Computed values

Compound & System & Theory & Remark & Result \\
\hline
(0001) face of alpha-quartz SiO$_2$ bearing 9.7 fluorine atoms per square nanometer & etch step (*O)SiF3 + ClF3(g) → *OClF2 + SiF4(g) (ClF3 breaking the last Si-O back bond; once the site has reacted with 1 HF), 1.44 nm² cell & r2SCAN+rVV10 & not checked against measurements & adsorption energy before reaction (negative if bound) -0.30 eV; reaction energy (from the separated reactants to the separated products) 0.01 eV; reaction energy (from the separated reactants to the separated products, at the best site found) -0.26 eV; reaction energy (from the separated reactants to the adsorbed products, before desorption) -0.35 eV \\
unpassivated RuO$_2$(110) surface & reaction H2S → SH* + H* (dissociative adsorption), 1.18 nm² cell & RPBE//r2SCAN+rVV10 & not checked against measurements; its electronic state is in doubt; r2SCAN+rVV10's magnetism here may be an artefact & adsorption energy before reaction (negative if bound) -0.62 eV; reaction energy (from the separated reactants to the product) -1.15 eV \\
bare α-Al2O3(0001) & reaction Ta(NtBu)(NEt2)3 → Ta(NtBu)(NEt2)2* + NEt2* (dissociative adsorption), 1.37 nm² cell & rev-vdW-DF2//r2SCAN+rVV10 & not checked against measurements & adsorption energy before reaction (negative if bound) -3.77 eV; reaction energy (from the separated reactants to the product) -3.24 eV; reaction energy (from the separated reactants to the product, at the best site found) -4.30 eV \\
dimerized Ge(100)-(2×1), θ(H) = 1 ML, one H on every dimer atom & reaction Ge-H* + SiH2(NEt2)2 → Ge-NEt2* + SiH3(NEt2) (ligand's swap with surface hydrogen), 1.28 nm² cell & HSE06-D3(BJ)//r2SCAN+rVV10 & not checked against measurements & adsorption energy before reaction (negative if bound) -0.82 eV; reaction energy (from the separated reactants to the separated products) 0.46 eV; reaction energy (from the separated reactants to the adsorbed products, before desorption) -0.18 eV; desorption energy of the gaseous product 0.63 eV \\
clean (001) surface of anatase TiO$_2$ & etch step *TiF2 + HF(g) → *TiF2-F + H (on 1 F) (HF splitting its H-F bond; once the site has reacted with 2 HF), 1.28 nm² cell & ωB97M-V//r2SCAN+rVV10 & not checked against measurements; the surface is metastable, as it has a lower form & adsorption energy before reaction (negative if bound) -0.75 eV \\
otherwise clean GaSb(110) surface & reaction AsH3(g) + Cl* → AsH2* + HCl(g) (exchange with a surface group; the molecule's H atom bonds to the surface group's Cl atom, and the rest of the molecule stays on the surface) at a surface Ga atom, a neighbouring Sb bears H, 1.58 nm² cell & ωB97M-V//r2SCAN+rVV10 & not checked against measurements & adsorption energy before reaction (negative if bound) -0.84 eV; reaction energy (from the separated reactants to the separated products) 0.54 eV; reaction energy (from the separated reactants to the adsorbed products, before desorption) 0.06 eV; desorption energy of the gaseous product 0.48 eV \\
β-Si3N4(0001) with 6.0 NH2 and 6.0 NH per nm² & reaction N-SiHCl2* + NH2 → N-SiHCl(NH2)* + Cl (ligand's substitution by a radical; following N-H* + SiHCl3 → N-SiHCl2* + HCl; the grafted Si is bonded to one NH of the surface), 1.50 nm² cell & RPBE//r2SCAN+rVV10 & not checked against measurements; an electron probably moves on adsorption; the surface has already gained unpaired spins & adsorption energy before reaction (negative if bound) -0.60 eV \\
hydroxylated β-Ga2O3(010), with 5.8 terminal OH and 5.8 bridging OH per nm² & reaction O-H* + Ti(NMe2)4 → O-Ti(NMe2)3* + HNMe2 (first ligand exchange), 1.37 nm² cell & HSE06-D3(BJ)//r2SCAN+rVV10 & not checked against measurements & adsorption energy before reaction (negative if bound) -1.10 eV; reaction energy (from the separated reactants to the separated products) -1.44 eV; reaction energy (from the separated reactants to the separated products, at the best site found) -1.51 eV; reaction energy (from the separated reactants to the adsorbed products, before desorption) -1.72 eV; desorption energy of the gaseous product 0.27 eV \\